{"formula": "LaMgNiN3", "sg": "#99", "xc": "DFT-r2SCAN", "volume [Å³/atom]": 17}
{"formula": "Ru3Ir", "sg": "P63/mmc", "xc": "DFT-r2SCAN", "volume [Å³/atom]": 14}
{"formula": "Ni2AlO4", "sg": "Fd-3m", "xc": "DFT-r2SCAN", "volume [Å³/atom]": 9}
{"formula": "MgZr2O5", "sg": "#63", "xc": "DFT-r2SCAN", "volume [Å³/atom]": 13}
{"formula": "SrSc12S19", "sg": "#194", "xc": "DFT-r2SCAN", "volume [Å³/atom]": 23}
{"formula": "Ag2GaIO6", "sg": "#148", "xc": "r2SCAN+rVV10", "volume [Å³/atom]": 11}
{"formula": "Li4Cr3Nb2V3O16", "sg": "#8", "xc": "r2SCAN+U", "volume [Å³/atom]": 10}
{"formula": "ordered FeSn0.5Ge0.5", "sg": "#164", "xc": "DFT-r2SCAN", "volume [Å³/atom]": 17}